Simulation summary

Compound & Space group & System & Method & ¹⁷O isotropic hyperfine coupling constant [MHz] & Uniaxial hyperfine constant b of the oxygen-17 nucleus (A∥ = a + 2b) [MHz] & C$_{Q}$(¹⁷O) [MHz] & Atomic spin population (Voronoi partitioning) [electrons] \\
\hline
monoclinic HfO$_{2}$ & #14 & pair made of a Nb substitutional on Hf and a vacancy on the O sublattice, charge +2, spin 1/2, on the O site with 3 Hf at a mean 2.08 Å, about C1 symmetry, nucleus: O with 1 Nb at 1.97 Å and 2 Hf at 2.12 to 2.17 Å, 1.97 Å from the atom with the most spin & DD-PBE0 on HSE06 geometries & 2.41 & -5.96 & -2.18 & 0.055 \\
α-Al2O3 & R-3c & Ca on Al's site next to N on O's site, charge -1, spin 1/2, about C1 symmetry, nucleus: O with 4 Al at 1.85 to 1.99 Å, 2.59 Å from the atom with the most spin & PBEsol on HSE06 geometries & -10.9 & -9.07 & 1.97 & 0.054 \\